- monoclinic hafnia [#14], Cu_{i}–Al_{Hf}, charge state 0: r²SCAN (remark: such values missed their lab check, which had only other elements) Hf 4f E_B(defective) − E_B(pristine) in the initial-state picture for an atom 3.1 Å from the defect centre -0.04 eV, Hf 4f E_B(defective) − E_B(pristine) in the initial-state picture for an atom 3.3 Å from the defect centre 0.21 eV, initial-state Hf 4f core-level binding-energy shift relative to the perfect crystal (single atom 3.4 Å from the defect center, lower value of the 2 inequivalent sites at that distance) -0.22 eV, initial-state Hf 4f core-level binding energy shift relative to the pristine crystal for an atom 3.4 Å from the defect center (higher value of 2 inequivalent site types at that distance) -0.08 eV, Hf 4f E_B(defective) − E_B(pristine) in the initial-state picture for an atom 3.5 Å from the defect centre 0.01 eV, Hf 4f E_B(defective) − E_B(pristine) in the initial-state picture for an atom 3.6 Å from the defect centre 0.15 eV